MgZnCdSnSe4 (I-4, No. 82)
functional: r²SCAN
electron effective mass m*: 0.52 m_e

InGa4As2Sb3 (Imm2, No. 44), +2% isotropic strain within the (001) plane
functional: GGA-PBEsol
remark: without LO-TO splitting
top zone-centre optical mode: 239 cm^-1

Ti6In2O (P-3m1, No. 164)
functional: GGA-PBEsol
mean density of states in a window of roughly ±0.2 eV centred on EF: 1.109 states/eV per atom

CdNiC2O6 (R-3, No. 148), +2% isotropic strain within the (0001) plane
functional: HSE
lowest optical phonon frequency at Γ (imaginary shown as negative): 135.3 cm^-1